* ordered In₀.₇₅Ga₀.₂₅P (P4̄3m, no. 215), thickness: 1500, lifetime: 10: DEVSIM tandem cell efficiency 33.8 %, short-circuit photocurrent density of the top junction 22.8 mA/cm², silicon sub-cell short-circuit current density (JSC) 19.9 mA/cm², Voc of the top cell 1.17 V